Computed values

one Pb atom on free-standing monolayer 1H-WSe2 with O in place of one Se of the upper face, where it lands from below by r²SCAN+rVV10 => Bader charge of Pb 0.18 e, Hirshfeld moment of Pb 1.51 μB, net spin moment 2 μB, shortest Pb-Se distance 2.78 Å